Calculations on Pb2OFCl (Cmme) (+2.4% biaxial strain in the (001) plane) with r2SCAN0 yield a computed Eg^dir of 4.851 eV.